Simulation summary

formula & system & theory & remark & formation energy from the neutral site as built, charge +2 [eV] & formation energy from the neutral site as built, charge 0 [eV] \\
\hline
regular Si-Si bond near the interface of SiO2 on Si(001) under 1.5% biaxial tension & 1.5 Å into the Si from interface 1, at a site bonded to 1 O + 3 Si, Fermi level at the VBM of Si & HISS & one site in one model; not checked against measurements & 1.64 & 0.00 \\